Simulation summary

r2SCAN meta-GGA run on (10-11) Fe3AlGe surface (space group R-3m, rhombohedral), FeAl-terminated, with Ge beneath finished: vertical relaxation of surface iron (negative towards the centre of the slab) = -0.44 angstrom, vertical relaxation of surface aluminum (negative towards the centre of the slab) = -0.26 angstrom
r2SCAN meta-GGA run on jeppeite (K2Ti6O13) (space group C2/m, monoclinic), (100) slab, terminated by half a plane of O, with K beneath finished: vertical relaxation of surface oxygen (negative towards the centre of the slab) = -0.18 angstrom
r2SCAN meta-GGA run on (20-1) Nb2VSe4 surface (space group C2/m, monoclinic), Se-terminated, with Se and Nb beneath finished: vertical relaxation of surface selenium (negative towards the centre of the slab) = 0.01 angstrom
r2SCAN meta-GGA run on (110) Ta3W surface (space group Cmcm, orthorhombic), TaW-terminated, with 2 Ta beneath finished: vertical relaxation of surface tungsten (negative towards the centre of the slab) = -0.27 angstrom, vertical relaxation of surface tantalum (negative towards the centre of the slab) = -0.12 angstrom
r²SCAN+rVV10 run on (010) Ba3P4 surface (space group Fdd2, orthorhombic), BaP-terminated, with BaP2 beneath finished: vertical relaxation of surface phosphorus (negative towards the centre of the slab) = -0.04 angstrom, vertical relaxation of surface barium (negative towards the centre of the slab) = 0.02 angstrom
r2SCAN meta-GGA run on (100) Mg4Ir7As6 surface (space group Im-3m, cubic), terminated by half a plane of Mg4Ir2, with As beneath finished: vertical relaxation of surface magnesium (negative towards the centre of the slab) = -0.12 angstrom, vertical relaxation of surface iridium (negative towards the centre of the slab) = -0.16 angstrom
r2SCAN meta-GGA run on (110) L12 LuAl3 surface (space group Pm-3m, cubic), terminated by half a plane of Al, with LuAl beneath finished: vertical relaxation of surface aluminum (negative towards the centre of the slab) = -0.17 angstrom
r2SCAN meta-GGA run on (001) Mg2In3Sn3 surface (space group Pmmm, orthorhombic), terminated by half a plane of Sn, with MgIn beneath finished: vertical relaxation of surface tin (negative towards the centre of the slab) = -0.08 angstrom
r²SCAN+rVV10 run on (111) GdTe2 surface (space group P4/nmm, tetragonal), Gd-terminated, with Te beneath finished: vertical relaxation of surface gadolinium (negative towards the centre of the slab) = -0.33 angstrom
r2SCAN meta-GGA run on (112) ZrCuSiP surface (space group P4/nmm, tetragonal), P-terminated, with Zr beneath finished: vertical relaxation of surface phosphorus (negative towards the centre of the slab) = 0.05 angstrom
r2SCAN meta-GGA run on Ba2FeNi2N2 (space group Cmce), (010) surface, ending in Ba over NiN finished: vertical relaxation of surface barium (negative towards the centre of the slab) = -0.22 angstrom
r²SCAN+rVV10 run on (0001) InGeTe3 surface (space group R-3, rhombohedral), terminated by 3 Te, with Ge beneath finished: vertical relaxation of surface tellurium (negative towards the centre of the slab) = 0.00 angstrom
r²SCAN+U run on (01-15) Zn2FeAl3O8 surface (space group R-3m, rhombohedral), terminated by half a plane of Al, with 2 O beneath finished: vertical relaxation of surface aluminum (negative towards the centre of the slab) = -0.56 angstrom
r2SCAN meta-GGA run on (001) Ho2Al3Si2 surface (space group C2/m, monoclinic), Si-terminated, with Ho beneath finished: vertical relaxation of surface silicon (negative towards the centre of the slab) = 0.09 angstrom
r2SCAN meta-GGA run on (201) BaAuGa surface (space group P213, cubic), Au-terminated, with Au and BaGa beneath finished: vertical relaxation of surface gold (negative towards the centre of the slab) = -0.92 angstrom
r2SCAN meta-GGA run on (110) Zr3P surface (space group P42/n, tetragonal), terminated by 2 Zr, with ZrP beneath finished: vertical relaxation of surface zirconium (negative towards the centre of the slab) = -0.18 angstrom
r2SCAN meta-GGA run on (100) La2BiCuS5 surface (space group Pnma, orthorhombic), S-terminated, with Bi beneath finished: vertical relaxation of surface sulfur (negative towards the centre of the slab) = 0.07 angstrom
r2SCAN meta-GGA run on (100) ordered NiGe0.75Si0.25 surface (space group P21/m, monoclinic), terminated by half a plane of Ni, with Ni beneath finished: vertical relaxation of surface nickel (negative towards the centre of the slab) = -0.14 angstrom
r2SCAN meta-GGA run on GaO (space group P41212), (100) surface, ending in GaO over Ga finished: vertical relaxation of surface oxygen (negative towards the centre of the slab) = -0.31 angstrom, vertical relaxation of surface gallium (negative towards the centre of the slab) = -0.93 angstrom
r2SCAN meta-GGA run on (010) Ga2Ti7O6 surface (space group C2/m, monoclinic), Ga2Ti7O6-terminated, with Ga2Ti7O6 beneath finished: vertical relaxation of surface gallium (negative towards the centre of the slab) = 0.12 angstrom
r2SCAN meta-GGA run on (0001) Hf3MoC4 surface (space group R-3m, rhombohedral), terminated by half a plane of Mo, with C beneath finished: vertical relaxation of surface molybdenum (negative towards the centre of the slab) = -0.28 angstrom
r2SCAN meta-GGA run on (31-42) Sr7Hf(BO3)6 surface (space group R-3, rhombohedral), terminated by 2 O, with O and BO beneath finished: vertical relaxation of surface oxygen (negative towards the centre of the slab) = -0.50 angstrom
r2SCAN meta-GGA run on (001) CaBiVO5 surface (space group Pbca, orthorhombic), O-terminated, with O beneath finished: vertical relaxation of surface oxygen (negative towards the centre of the slab) = -0.73 angstrom
r2SCAN meta-GGA run on (010) Ca2NiSn2 surface (space group C2/m, monoclinic), Ca2NiSn2-terminated, with Ca2NiSn2 beneath finished: vertical relaxation of surface nickel (negative towards the centre of the slab) = -0.24 angstrom
r2SCAN meta-GGA run on (10-1) AgRu(SO4)2 surface (space group C2/m, monoclinic), O-terminated, with 3 O beneath finished: vertical relaxation of surface oxygen (negative towards the centre of the slab) = 0.20 angstrom
r2SCAN meta-GGA run on Pd3B (space group Pnma), (010) surface, ending in Pd over PdB finished: vertical relaxation of surface palladium (negative towards the centre of the slab) = -0.07 angstrom
r2SCAN meta-GGA run on (0001) BiInO2 surface (space group P63/mmc, hexagonal), terminated by half a plane of Bi, with O beneath finished: vertical relaxation of surface bismuth (negative towards the centre of the slab) = -0.22 angstrom
r2SCAN meta-GGA run on Ca3AsN (space group Pnma), (100) surface, ending in Ca over CaAsN finished: vertical relaxation of surface calcium (negative towards the centre of the slab) = -0.32 angstrom
r2SCAN meta-GGA run on (01-12) ordered Hg0.5Cd0.5O surface (space group R-3m, rhombohedral), O-terminated, with HgCd beneath finished: vertical relaxation of surface oxygen (negative towards the centre of the slab) = -0.12 angstrom
r²SCAN+rVV10 run on (100) Ag3SbSe2S2 surface (space group C2, monoclinic), Ag-terminated, with Se beneath finished: vertical relaxation of surface silver (negative towards the centre of the slab) = -0.88 angstrom
r2SCAN meta-GGA run on Ta5S8 (space group P63/mmc), (10-10) surface, ending in half a plane of Ta over 2 S finished: vertical relaxation of surface tantalum (negative towards the centre of the slab) = -0.24 angstrom
r²SCAN+rVV10 run on (110) rock-salt InTe surface, InTe-terminated, with InTe beneath finished: vertical relaxation of surface indium (negative towards the centre of the slab) = -0.13 angstrom, vertical relaxation of surface tellurium (negative towards the centre of the slab) = 0.04 angstrom